crystal & symmetry & method & result \\
\hline
Sc₂InN & P6₃/mmc & r2SCAN & density of states at the Fermi energy 0.54 per eV per atom \\
ZnMo₈O₁₀ & I4₁ & HSE06 & calculated energy gap 0.69 eV \\
SrCaGe & P6̄2m & r2SCAN & formation energy per atom -0.69 eV per atom \\
RbNa₂Au₃P₂ & R3̄m & r2SCAN shifted to the HSE06 gap & index of refraction at 589 nm for light polarized perpendicular to the c-axis 3.69; n_c(589 nm) 3.27 \\
HoYNBr₃ & C2/m & r2SCAN+rVV10 & 4p-projected electron count per Br site in the occupied bands 5.3; centroid of the occupied Br 4p PDOS (E_VBM = 0) -2.60 eV \\
Gd₂H₄Se & R3̄m & r2SCAN & average volume per atom 13.0 A^3/atom \\
Rb₃Cu₂Br₂Cl₅ & I4/mmm & HSE06 & calculated min. direct gap 1.46 eV \\
Mo₆AlSi & Pm3̄ & r2SCAN & plasma frequency 5.15 eV; RMS Fermi velocity 5.62 ×10⁵ m/s; λ × ρ_0 10.7 ×10⁻¹⁶ Ω m² \\
La₂Zn₃In₅ & Ibam & r2SCAN & 5d-projected electron count per La site in the occupied bands 2.3; occupied La 5d band centre relative to E_F -2.17 eV; 4f-projected electron count per La site in the occupied bands 0.2; occupied La 4f band centre relative to E_F -1.36 eV; 3d-projected electron count per Zn site in the occupied bands 9.9; occupied Zn 3d band centre relative to E_F -7.80 eV \\
Sr₂VF₇ & P2₁/c & r2SCAN+U & spontaneous magnetization 0.18 T \\
CsPdSe & C2/m & r2SCAN+rVV10 & Pd–Se nearest-neighbor distance 2.44 Å; Cs–Pd nearest-neighbor distance 3.39 Å \\
SmNiC₂ & Amm2 & r2SCAN & formation energy per atom -0.41 eV per atom \\